Q: What does vdW-DF3-opt1 give for the point defect Hg_Cd in wurtzite-stannite CdCu2GeS4 (1/4 substitution)?
A: The calculated widest gap near the Fermi level is 0.253 eV and the calculated gap between filled and empty levels is 0.253 eV.
When undoped CdCu2GeS4 (orthorhombic, Pmn21) is measured, the band gap is 2.05 eV.

Task: estimate the HISS result for the point defect Rh_Co in CoMgRuTa [F-43m, No. 216] (1/8 substitution).
Answer: density of states within about 0.4 eV of the Fermi level 0.063 states/eV per atom

Task: estimate the r2SCAN+D3(BJ) result for the point defect In_i^{0} in Bi5Ca2In [I4/mmm, No. 139] (32-atom supercell).
Answer: density of states within about 0.4 eV of the Fermi level 0.451 states/eV per atom

Task: estimate the r2SCAN meta-GGA result for AgAu2InMg2Y3 [Amm2, No. 38].
Answer: formation energy -0.7 eV/atom